[r²SCAN] MoReSi4 (space group P4/mmm): energy of formation = -0.33 eV per atom